The (110) face of ruthenium germanide (RuGe) (Pm-3m, #221) (t_film = 17.0 Å) was studied in PET-OMAD-S (machine-learned potential), where its E_surf equals 1.33 J m-2.

The (110) face of Fe-Ni compound Fe4Ni (I4/m, #87) (t_film = 4.4 Å) was studied in MACE-MPA-0 (machine-learned potential), where its E_surf equals 2.53 J m-2.

Within PET-MAD-S 1.6 (machine-learned potential), the (010) face of niobium selenide (Nb2Se3) (P21/m, #11) (t_film = 6.9 Å) is found to have an E_surf of 0.82 J m-2.

The (001) face of Ni-Al compound NiAl2 (Immm, #71) (t_film = 16.0 Å) was studied in MACE-MPA-0 (machine-learned potential), where its E_surf equals 1.27 J m-2.